Within PBEsol, the (010) 180° DW in polar Pca21-phase Hf0.5Zr0.5O2 (with the tetragonal pattern kept and the polar layers in register, cations ordered in planes that alternate along c, at +1% biaxial strain across the polar axis) (remark: not checked against measurements) is found to have a wall energy of 309 mJ/m², a barrier for the whole wall to move one step (with oxygen staying in its cation tetrahedron) of 54.1 mJ/m² and a change in polarization across the wall (with oxygen staying in its cation tetrahedron) of 101.8 μC/cm².
Within PBEsol, the (010) 180° DW in polar Pca21-phase HfO2 (with the tetragonal pattern kept and the polar layers in register, strained across the polar axis by -1.5% along a and 0% along b) (remark: not checked against measurements) is found to have a wall energy of 415.6 mJ/m², a barrier for the whole wall to move one step (with oxygen staying in its cation tetrahedron) of 47.2 mJ/m² and a change in polarization across the wall (with oxygen staying in its cation tetrahedron) of 113.1 μC/cm².
Within LDA on r2SCAN+rVV10 geometries, the (010) 180° DW in polar Pca21-phase ZrO2 (with the tetragonal pattern reversed and the polar layers shifted by half a cell, strained across the polar axis by -1.5% along a and 0% along b) (remark: not checked against measurements) is found to have a wall energy of 193.3 mJ/m² and a barrier for the whole wall to move one step (with oxygen staying in its cation tetrahedron) of 239.0 mJ/m².
Within LDA on r2SCAN+rVV10 geometries, the 180° wall between polar domains on the (11-20) plane of wurtzite ZnO (the armchair inversion boundary, at +1% biaxial strain across the polar axis) (remark: not checked against measurements) is found to have a wall energy of 202.1 mJ/m² and a barrier for the whole wall to move one step of 126.7 mJ/m².
Within r2SCAN+rVV10, the 180° domain wall on (11-20) in wurtzite AlN (the armchair inversion boundary, at +3% biaxial strain across the polar axis) (remark: not checked against measurements) is found to have a wall energy of 254.3 mJ/m², a barrier for the whole wall to move one step of 221.6 mJ/m², a field that removes the barrier for the whole wall to move at 0 K of 20 MV/cm and a change in polarization across the wall of 241.7 μC/cm².
Within PBEsol, the 180° domain wall on (21-30) in wurtzite GaN (an IDB* with a kink every 2½ cells, whose step moves those kinks) (remark: not checked against measurements) is found to have a wall energy of 363.6 mJ/m², a barrier for the whole wall to move one step of 200.5 mJ/m² and a change in polarization across the wall of 267.6 μC/cm².
Within LDA on r2SCAN+rVV10 geometries, the 180° wall between polar domains on the (10-10) plane of wurtzite Al0.574Mg0.213Ti0.213N (the zigzag inversion boundary IDB*, one random arrangement of 216 sites) (remark: not checked against measurements) is found to have a wall energy of 187 mJ/m² and a mean barrier for the wall to move one step, held flat of 280 mJ/m².
Within r2SCAN, the 180° wall between polar domains on the (31-40) plane of wurtzite CuI (an IDB* with a kink every 3½ cells, whose step moves those kinks) (remark: not checked against measurements) is found to have a wall energy of 26.5 mJ/m², a barrier for the whole wall to move one step of 32.9 mJ/m² and a change in polarization across the wall of 52.3 μC/cm².
Within r2SCAN, the 180° domain wall on (21-30) in wurtzite AlP (an IDB* with a kink every 2½ cells, whose step moves those kinks, at +3% biaxial strain across the polar axis) (remark: not checked against measurements) is found to have a wall energy of 184.5 mJ/m², a barrier for the whole wall to move one step of 143.6 mJ/m² and a change in polarization across the wall of 172.9 μC/cm².
the 180° domain wall on (11-20) in wurtzite BeO (the armchair inversion boundary, at +2% biaxial strain across the polar axis) was studied in HSE06 on r2SCAN+rVV10 geometries (remark: not checked against measurements), where its wall energy equals 216 mJ/m² and its barrier for the whole wall to move one step equals 269.5 mJ/m².
Within PBEsol, the 180° wall between polar domains on the (21-30) plane of wurtzite ZnSe (an IDB* with a kink every 2½ cells, whose step moves those kinks, at -3% biaxial strain across the polar axis) (remark: not checked against measurements) is found to have a wall energy of 195.2 mJ/m², a barrier for the whole wall to move one step of 102.0 mJ/m² and a change in polarization across the wall of 125.8 μC/cm².
the (010) 180° DW in polar Pca21-phase Hf0.875Ce0.125O2 (with the tetragonal pattern reversed and the polar layers in register, which is locally Pbca, one random arrangement of 168 sites) was studied in r2SCAN on r2SCAN+rVV10 geometries (remark: not checked against measurements), where its wall energy equals -28 mJ/m² and its mean barrier for the wall to move one step, held flat (with oxygen crossing the cation plane) equals 295 mJ/m².